1. ordered ZnS0.5Se0.5 (R-3m, no. 166): PBEsol mean atomic volume 17 Å³/atom